Computed values

substitutional Sn on an Ga site with added H near the amorphous HfO2/amorphous InGa3Zn2O8 interface, distance from interface 1 into the amorphous InGa3Zn2O8: 1.4 Å by TASK (remark: one site in one model; a metastable level in HSE06; the glass itself may hold the carrier; the passivant doesn't stay bonded at the defect; the same calculation in HSE06 missed its lab check) => +1/0 trap level above the valence band edge of amorphous InGa3Zn2O8 2.14 eV